Within HSE06 (VASP, on a learned potential's structure), O hopping along O-Si⁴⁺-O in amorphous SiO2, model C (around 60: Si-O-Si 131° and 129°) is found to have a formation energy referenced to the atom in crystalline Si of 4.35 eV and an E_final − E_initial for the jump of 0.154 eV. C hopping along C(for Si²⁺)-O-Si²⁺ at a Si(001)/SiO2 interface, model A (across 7: Si-O-Si 138°) was studied in PET-MAD (a learned potential), where its formation energy referenced to the atom in crystalline Si equals 0.495 eV and its E_final − E_initial for the jump equals 1.58 eV. Si hopping along Si³⁺-Si³⁺-O at a Si(110)/SiO2 interface, model H (entry 10: Si-Si 2.32 Å, Si-O-Si 122°) at +4.0% strain was studied in PET-MAD (a learned potential), where its formation energy referenced to the atom in crystalline Si equals 3.38 eV and its E_final − E_initial for the jump equals 0.041 eV. Within PET-MAD (a learned potential), O hopping along Ge(for Si³⁺)-S(for O)-Ge(for Si⁴⁺) at a Si(001)/SiO2 interface, model A (across 1: Si-O-Si 118°) is found to have a formation energy referenced to the atom in crystalline Si of 2.54 eV and a migration energy of 0.632 eV. C migration along O-Si⁴⁺-NH (NH substituting for O) at a thick Si(001)/SiO2 interface under +6.0% strain (model A, site 18, Si-O-Si angles 136° and 129°) was studied in r²SCAN (VASP, relaxed, test path: True), where its formation energy referenced to the atom in crystalline Si equals 4.26 eV and its migration energy equals 2.31 eV. Within PET-MAD (a learned potential), N hopping along Ge(for Si⁰)-Si²⁺-S(for O) at a Si(001)/SiO2 interface, model A (entry 19: Si-Si 2.35 Å, Si-O-Si 139°) is found to have a formation energy referenced to the atom in crystalline Si of -1.01 eV and a migration energy of 2.84 eV. Within PET-MAD (a learned potential), Pb hopping along Si¹⁺-O-Pt(for Si⁴⁺) at a Si(110)/SiO2 interface, model D (across 16: Si-O-Si 140°) is found to have a formation energy referenced to the atom in crystalline Si of -2.12 eV and an E_final − E_initial for the jump of -0.796 eV. Within DFT-HSE06, silicon hopping along the Si(III)–O–C bridge with C in place of Si(IV) at the interface between Si(110) and SiO2 (model D, +4.0% strain, crossing 32, 178° Si–O–Si angle) is found to have a formation energy referenced to the atom in crystalline Si of 2.48 eV and an E_final − E_initial for the jump of -1.67 eV.